formula, symmetry, case, functional, result
La2SiBr2, "P-3m1, trigonal", "Hf_La defect, sublattice concentration 1/18", r²SCAN+D3(BJ)-ATM+SOC, computed largest energy gap near the Fermi level 0.403 eV; computed ε(lowest unoccupied) − ε(highest occupied) 0.000 eV
(11-20) cesium hexafluoroaurate surface, "R-3m, rhombohedral", t_film = 8.1 Å, PBEsol, surface energy per unit area 0.06 J m-2
(100) BaAu2BiSb surface, "P4/nmm, tetragonal", t_film = 9.9 Å, r²SCAN+rVV10, D(E) averaged from about 0.2 eV below to about 0.2 eV above E_F 0.342 states/eV per atom
AgPd7Al, "Imm2, orthorhombic", -, MACE-MPA-0 (machine-learned potential), bulk modulus K 141 GPa